First-principles data

K2PtCl6-type rubidium hexachlorozirconate by r2SCAN+rVV10 → E$_{f}$ -2.35 eV per atom
C$_{14}$H$_{16}$CdI$_{2}$N$_{4}$O$_{2}$ (C2/c) by r2SCAN+rVV10 → E$_{f}$ -0.23 eV per atom